DFT results

| compound | case | theory | remark | mean bond distance of the stretching bonds [angstrom] |
|---|---|---|---|---|
| (2×1) Si(001) with H termination everywhere else | band of the Ge-H stretch of GeH bonded to two Si (one mode per cell) at the reacting site after the step Cl* + H* → HCl(g) (with both atoms from the first of two neighbouring top atoms that aren't dimerised (SiH-Cl and GeH-H); each site atom also has an outer H), cell covering 2.4 square nanometres | rev-vdW-DF2 | the product may have lower forms | 1.557 |
| α-cristobalite SiO₂(101) with a surface NH₂ density of 4.9 nm⁻² | band of the antisymmetric C-H stretch of CH3 bonded to N (the higher in wavenumber of 2 such; 2 modes per cell) at the reacting site after the step N-H* + Hf(NEtMe)4 → N-Hf(NEtMe)3* + HNEtMe, cell covering 1.6 square nanometres | PBEsol | one of several forms of this termination; the product may have lower forms | 1.105 |
| hydrogen-terminated germanium (100)-(2×1) with one hydrogen atom at each end of every dimer | band of the Ge-H stretch of GeH bonded to three Ge (5 modes per cell) at the reacting site before the step Ge-H* + Hf(NEtMe)4 → Ge-Hf(NEtMe)3* + HNEtMe, cell covering 1.3 square nanometres | PBEsol | - | 1.550 |
| (0001) face of beta-Si₃N₄ carrying 6.0 NH₂ sites and 6.0 NH sites per nm² | band of the free N-H stretch of hydrogen-bonded NH2 bonded to Hf and Si (one mode per cell) at the reacting site after the step N-H* + Hf(OMe)4 → N-Hf(OMe)3* + MeOH, cell covering 1.5 square nanometres | rev-vdW-DF2 | the product may have lower forms | 1.026 |